{"formula": "Q³ α-cristobalite SiO2(101) surface (4.9 SiOH nm⁻²)", "case": "band of the torsion of OH bonded to Hf (one mode per cell) at the reacting site after the step Hf-O-H* + HfCl4 → Hf-O-HfCl3* + HCl (earlier: HfCl4 binds at O-H and loses Cl as HCl, then H2O replaces the grafted group's Cl with OH, releasing HCl (three times)), supercell cross-section 1.6 nm²", "xc": "PBEsol", "remark": "not checked against measurements; the product may have lower forms; less sure, as it couples to atoms that were held", "infrared intensity (per cell, field normal to the surface) [km/mol]": 8.7}
{"formula": "(001) face of silicon (2×1 structure, rest of the surface covered with H)", "case": "band of the symmetric stretch of H bonded to B and Si (mixed with the antisymmetric stretch of H bonded to B and Si; one mode per cell) at the reacting site after the step B2H6(g) → BH3* + BH3(g) (at the two atoms of one dimer (bare Si and bare Ge)), supercell cross-section 2.4 nm²", "xc": "r2SCAN+rVV10", "remark": "not checked against measurements; this method's intensities are noisy on Si and Ge, and weak ones by twofold or more; the product may have lower forms", "infrared intensity (per cell, field normal to the surface) [km/mol]": 9.8}
{"formula": "β-Si3N4(0001) with 6.0 NH2 and 6.0 NH per nm²", "case": "band of the bend of NH bonded to two Si (the higher in wavenumber of 2 such; 2 modes per cell) at the reacting site after the step N-H* + SiMe2(NMe2)2 → N-SiMe(NMe2)2* + CH4, 1.5 nm² cell", "xc": "PBEsol", "remark": "not checked against measurements; the product may have lower forms; rough, from few k-points", "infrared intensity (per cell, summed over both in-plane directions) [km/mol]": 200}